Calculated properties

At the DFT-HSE06 level, rhombohedral BaPdAgGa (space group R3m, no. 160) shows an E_f of -0.53 eV per atom. At the r2SCAN+D3(BJ) level, In5P4Sb (space group Cm) shows an E_f of -0.31 eV per atom.